MnFeSiO4 (Imma) by r²SCAN+U => computed minimum direct band gap 3.11 eV
Al4CO4 (Cmc2_1, No. 36) by DFT-r2SCAN => calculated density 2.74 g cm⁻³, E_hull (compound itself excluded from the hull) -2 meV/atom, energy of cohesion 6.22 eV per atom
PbMnF4 (Cmc21) by DFT-PBE => magnetic moment 0.00 Bohr magnetons per atom
T-YTaO4 by DFT-r2SCAN => calculated density 7.49 g cm⁻³, E_hull (compound itself excluded from the hull) 15 meV/atom, energy of cohesion 7.45 eV per atom; vs expt.: YTaO4 (phase not stated): density 7.5 g/cm³ (Nb-activated phosphor)
Na2FeBO4 (Pc, No. 7) by r²SCAN+U => magnetic moment 0.00 Bohr magnetons per atom
IrSi3BAs4 (P1, No. 1) by DFT (LDA) => magnetic moment 0.00 Bohr magnetons per atom
CsPtTl (F-43m, No. 216) by DFT-PBE => magnetic moment 0.00 Bohr magnetons per atom
Li2ZnB2O5 (P2_1, No. 4) by DFT-r2SCAN => magnetic moment 0.00 Bohr magnetons per atom
Ni2BeSi2 (P-3m1, No. 164) by DFT-PBE => calculated density 5.27 g cm⁻³, E_hull (compound itself excluded from the hull) -32 meV/atom, energy of cohesion 4.93 eV per atom, density of states at the Fermi level 0.23 per eV per atom
KFe2P2 (I4/mmm, No. 139) by DFT-PBE => calculated density 3.85 g cm⁻³, E_hull (compound itself excluded from the hull) -3 meV/atom, energy of cohesion 4.07 eV per atom, density of states at the Fermi level 0.76 per eV per atom
NaMnCrCl6 (R3, No. 146) by DFT-r2SCAN => magnetic moment 0.89 Bohr magnetons per atom
LiMnBO3 (P-6, No. 174) by r²SCAN+U => computed minimum direct band gap 3.20 eV
Sr2V3O9 (P2_1, No. 4) by r²SCAN+rVV10 => E_form -2.98 eV per atom
Cu6CrO8 (Fm-3m) by r²SCAN+U => maximum local moment m_max 2.23 Bohr magnetons, saturation magnetization 0.13 T, energy of the lowest non-ferromagnetic order relative to the ferromagnetic state 4 meV per magnetic atom
CuCr2VO6 (R3, No. 146) by DFT-r2SCAN => E_form -2.13 eV per atom
LiAlC (P4/nmm, No. 129) by DFT-HSE06 => computed energy band gap 2.33 eV
Sr2HgAs2 (Ibam, No. 72) by DFT-r2SCAN => calculated density 5.94 g cm⁻³, E_hull (compound itself excluded from the hull) 78 meV/atom, energy of cohesion 2.94 eV per atom
AgCa2YSe4 (Cmmm) by r²SCAN+rVV10 => magnetic moment 0.00 Bohr magnetons per atom
TbRh2CuB2 (Cmmm, No. 65) by DFT-r2SCAN => calculated density 9.77 g cm⁻³, E_hull (compound itself excluded from the hull) 136 meV/atom, density of states at the Fermi level 0.46 per eV per atom
Y2Mg7S10 (C2/m, No. 12) by DFT-PBE => mean atomic volume 20.0 Å³/atom
Dy2PtAu3In2 (Pn-3m, No. 224) by DFT-PBE => E_form -0.76 eV per atom
MnCrOF5 (P1) by r²SCAN+rVV10 => calculated density 4.04 g cm⁻³, E_hull (compound itself excluded from the hull) 57 meV/atom, energy of cohesion 4.54 eV per atom
AlCrF5 (C2/c, No. 15) by r²SCAN+rVV10 (remark: the magnetic order is undecided) => maximum local moment m_max 3.07 Bohr magnetons, saturation magnetization 0.57 T, energy of the lowest non-ferromagnetic order relative to the ferromagnetic state 0.0 meV per magnetic atom
Li3Fe13Co4 (I4/mcm, No. 140) by DFT-r2SCAN => magnetic moment 2.07 Bohr magnetons per atom
Cs2TiCl6 (Fm-3m) by DFT-r2SCAN => calculated density 3.16 g cm⁻³, E_hull (compound itself excluded from the hull) -137 meV/atom, energy of cohesion 3.70 eV per atom; vs expt.: density 3.28 g/cm³ (298 K)
BaLa2SBr4 (I4/mcm, No. 140) by HSE06+D3 => magnetic moment 0.00 Bohr magnetons per atom
Ba2TiO3(TeO3) (R3m, No. 160) by r²SCANh => magnetic moment 0.00 Bohr magnetons per atom
Ba2OsH6 (Fm-3m, No. 225) by DFT-r2SCAN => calculated density 5.98 g cm⁻³, energy of cohesion 3.56 eV per atom
HfNiBi (F-43m, No. 216) by the learned potential PET-OMATPES, at its own relaxed structure and not DFT's => MLIP-relaxed volume 20.07 Å³/atom, formation energy from a machine learning potential at its own optimized geometries -0.235 eV per atom, energy relative to competing phases from a machine-learning potential at its own optimized geometries 178 meV/atom
CrThTe3 (Pnma, No. 62) by DFT-r2SCAN => mean atomic volume 29.5 Å³/atom
AcCo2As2 (I4/mmm, No. 139) by DFT-r2SCAN => E_form -0.70 eV per atom
Ti3Mn3BP2 (P-62m, No. 189), no spin by DFT-r2SCAN => mean atomic volume 11.6 Å³/atom